First-principles data

r²SCAN+rVV10 gives SrAgSb<sub>2</sub> [P4/nmm] a mean atomic volume of 27.6 Å3/atom.